clean Au(111) surface, Cl atom (bonded to 3 Au of the surface) of the adsorbed product of the step MoCl5 → MoCl4* + Cl*, coverage 0.86 × 10¹⁴ cm⁻²
functional: RPBE ΔSCF on r2SCAN+rVV10 geometries
remark: its lab check passed, but had no case like this; the real surface's full reconstruction is left out; the product may have lower forms
core-level Cl 2p3/2 binding energy (from the Fermi level, calibrated to one measured line): 197.47 eV

hydroxylated ($\bar{1}$11) surface of monoclinic ZrO$_{2}$ with 4.5 bridging OH groups per nm², Cl atom (bonded to Hf, and to Zr of the surface; accepting an H bond from O; one of 2 alike) of intact adsorbed HfCp2Cl2, coverage 0.75 × 10¹⁴ cm⁻²
functional: PBEsol ΔSCF on r2SCAN+rVV10 geometries
remark: its lab check passed, but had no case like this; partly dissociated, with a bond stretched by over 18%; at best metastable, as a reacted form is lower; a bond of the surface opens
core-level Cl 2p3/2 binding energy (from the vacuum level of the adsorbate-free surface, calibrated to one measured line): 203.49 eV

clean β-Ga$_{2}$O$_{3}$(010) slab, Cl atom (bonded to 2 Ga of the surface) of reacted Cl2 (split into Cl (on O) and Cl (on Ga)), coverage 0.73 × 10¹⁴ cm⁻²
functional: r2SCAN ΔSCF on r2SCAN+rVV10 geometries
remark: its lab check passed, but had no case like this; the surface is metastable, as it has a lower form; other products may be lower
core-level Cl 2p3/2 binding energy (from the vacuum level of the adsorbate-free surface, calibrated to one measured line): 205.52 eV

fluorinated α-Al$_{2}$O$_{3}$(1$\bar{1}$02) with 8.2 terminal and 8.2 bridging F per nm², Cl atom (bonded to Al of the surface) of reacted HfCl4 (split into Cl3Hf (on F) and Cl (on Al)), coverage 0.82 × 10¹⁴ cm⁻²
functional: r2SCAN ΔSCF on r2SCAN+rVV10 geometries
remark: its lab check passed, but had no case like this; the surface is metastable, as it has a lower form; other products may be lower
core-level Cl 2p3/2 binding energy (from the vacuum level of the adsorbate-free surface, calibrated to one measured line): 207.85 eV

Ge(100)-(2×1):H with H–Ge–Ge–H dimers, Cl atom (bonded to Ge of the surface; one of 2 alike) of reacted Cl2 (split into 2 × Cl (on Ge)), coverage 0.78 × 10¹⁴ cm⁻²
functional: HSE06 ΔSCF on r2SCAN+rVV10 geometries
remark: other products may be lower
core-level Cl 2p3/2 binding energy (from the vacuum level of the adsorbate-free surface, calibrated to one measured line): 203.16 eV

hydroxylated MgO(111), with 13.1 bridging OH per nm², Cl atom (bonded to B; accepting 2 H bonds from O; one of 3 alike) of intact adsorbed BCl3, coverage 1.09 per nm²
functional: r2SCAN ΔSCF on r2SCAN+rVV10 geometries
remark: its lab check passed, but had no case like this; a bond of the surface opens
core-level Cl 2p3/2 binding energy (from the vacuum level of the adsorbate-free surface, calibrated to one measured line): 201.70 eV

β-Si$_{3}$N$_{4}$ (0001) facet functionalized with OH at 6.0/nm² and NH at 6.0/nm², Cl atom (bonded to Zr; accepting 2 H bonds from O; one of 4 alike) of intact adsorbed ZrCl4, coverage 0.67 × 10¹⁴ cm⁻²
functional: PBEsol ΔSCF on r2SCAN+rVV10 geometries
remark: its lab check passed, but had no case like this; the surface is metastable, as it has a lower form; a bond of the surface opens
core-level Cl 2p3/2 binding energy (from the vacuum level of the adsorbate-free surface, calibrated to one measured line): 204.36 eV

hydroxylated monoclinic HfO2(-111), with 2.3 terminal OH, 2.3 bridging OH and 2.3 H2O per nm², Cl atom (bonded to Hf; accepting 2 H bonds from O) of intact adsorbed HfCl4, coverage 0.76 per nm²
functional: r2SCAN ΔSCF on r2SCAN+rVV10 geometries
remark: its lab check passed, but had no case like this; a bond of the surface opens
core-level Cl 2p3/2 binding energy (from the vacuum level of the adsorbate-free surface, calibrated to one measured line): 203.60 eV

clean Rh(111) surface, Cl atom (bonded to 3 Rh of the surface; one of 2 alike) of reacted WOCl4 (split into Cl2OW (on Rh) and 2 × Cl (on Rh)), coverage 1.01 × 10¹⁴ cm⁻²
functional: PBEsol ΔSCF on r2SCAN+rVV10 geometries
remark: its lab check passed, but had no case like this; other products may be lower
core-level Cl 2p3/2 binding energy (from the Fermi level, calibrated to one measured line): 198.71 eV

SiO$_{2}$(101) (α-cristobalite, single SiOH: 4.9 nm⁻²), Cl atom (in Cl3HOV; bonded to V; accepting 2 H bonds from O) of the adsorbed product of the step O-H* + VOCl3 → O-VCl3(OH)*, coverage 0.61 × 10¹⁴ cm⁻²
functional: PBEsol ΔSCF on r2SCAN+rVV10 geometries
remark: its lab check passed, but had no case like this; the product may have lower forms
core-level Cl 2p3/2 binding energy (from the vacuum level of the adsorbate-free surface, calibrated to one measured line): 203.89 eV

pristine C54 TiSi$_{2}$(001), Cl atom (bonded to Ti of the surface; one of 3 alike) of reacted WCl6 (split into Cl3W (on Si and Ti) and 3 × Cl (on Ti)), coverage 0.64 × 10¹⁴ cm⁻²
functional: r2SCAN ΔSCF on r2SCAN+rVV10 geometries
remark: its lab check passed, but had no case like this; the thin slab distorts; the surface is metastable, as it has a lower form; other products may be lower
core-level Cl 2p3/2 binding energy (from the Fermi level, calibrated to one measured line): 197.86 eV

Si0.5Ge0.5(100)-(2×1), with one Cl on each dimer atom, surface Cl atom (bonded to In of the adsorbate; 1.5 Å above the adsorbate-free surface's top heavy atom) beside reacted InMe3 (split into CH3ClIn (with Cl from the slab, on Si) and C2H6 (with no bond to the surface)), coverage 0.82 per nm²
functional: PBEsol ΔSCF on r2SCAN+rVV10 geometries
remark: its lab check passed, but had no case like this; one random arrangement of the alloy; other products may be lower
core-level Cl 2p3/2 binding energy (from the vacuum level of the adsorbate-free surface, calibrated to one measured line): 203.28 eV

AlN(10-10), with one OH on each top Al and one H on each top N, Cl atom (bonded to Al; accepting an H bond from O; one of 3 alike) of intact adsorbed AlCl3, coverage 1.08 per nm²
functional: HSE06 ΔSCF on r2SCAN+rVV10 geometries
remark: its lab check passed, but had no case like this; the surface is metastable, as it has a lower form; a bond of the surface opens
core-level Cl 2p3/2 binding energy (from the vacuum level of the adsorbate-free surface, calibrated to one measured line): 203.57 eV

(111)-oriented bixbyite In$_{2}$O$_{3}$ with a bare surface, Cl atom (in Cl3Hf; bonded to Hf, and to In of the surface; one of 2 alike) of reacted HfCl4 (split into Cl3Hf (on In and O) and Cl (on In)), coverage 0.56 × 10¹⁴ cm⁻²
functional: r2SCAN ΔSCF on r2SCAN+rVV10 geometries
remark: its lab check passed, but had no case like this; other products may be lower
core-level Cl 2p3/2 binding energy (from the vacuum level of the adsorbate-free surface, calibrated to one measured line): 203.81 eV

Si(100)-(2×1):H with H–Si–Si–H dimers, Cl atom (in Cl2Sb; bonded to Sb; one of 2 alike) of the adsorbed product of the step Si-H* + SbCl3 → Si-SbCl2* + HCl, coverage 0.85 × 10¹⁴ cm⁻²
functional: PBEsol ΔSCF on r2SCAN+rVV10 geometries
remark: its lab check passed, but had no case like this; the product may have lower forms; less sure, as electrons probably drifted into a level that the hole pulls down
core-level Cl 2p3/2 binding energy (from the vacuum level of the adsorbate-free surface, calibrated to one measured line): 203.72 eV